Simulation summary

When the Li_Zn–V_O center in IGZO [#10] (Ga and Zn ordered in rows, charge -1, on the O site with 1 Zn at 1.98 Å and 3 In at 2.15 to 2.17 Å, atom: In with 5 O at 2.22 to 2.27 Å, 2.0 Å from the defect) is calculated with PBEsol ΔSCF on r2SCAN geometries (remark: such values missed their lab check, which had only other elements), the In 3d binding energy shift with respect to the corresponding site in the pristine bulk is -0.49 eV and the In 3d binding energy minus its site-averaged value in the defect-free lattice is -0.47 eV.